Q: What does HSE06+BSE give for hexagonal Y₂O₂S (space group P6₃/mmc, no. 194)?
A: The refractive index n at 589 nm with electron-hole interaction is 2.275.
In the lab, Y2O2S (P-3m1) shows a refractive index of 2.15.

Q: What does HSE06+BSE give for tetragonal ScSr₂O₃Cl (space group P4/nmm, no. 129) (uniaxial strain ∥ [110]: +3%, transverse dimensions constant)?
A: The refractive index n at 589 nm with electron-hole interaction is 2.016.